{"compound": "Ni₂CsP₆O₁₈", "space_group": "C2/m, #12", "method": "DFT-r2SCAN", "net spin moment [μB/atom]": 0.19}